| Formula | Space group | Functional | Remark | Result |
|---|---|---|---|---|
| TiSi2O6 | C2 | DFT-r2SCAN | without LO-TO splitting | highest Γ-point phonon frequency 1109 cm⁻¹ |
| Hg2SeTe | P3m1, no. 156 | MACE-MPA-0 (machine-learned potential) | - | mean atomic volume 34.1 Å³ per atom |